| Compound | Space group | Functional | Remark | Formation enthalpy [eV/atom] |
|---|---|---|---|---|
| trigonal ordered Hf0.2Ti0.8S0.8Se1.2 | P3m1, No. 156 | rVV10 | - | -1.25 |
| monoclinic Sb2Te5 | C2/m, No. 12 | optB86b-vdW | doubtful: it includes the strain energy of another functional's geometry | 0.04 |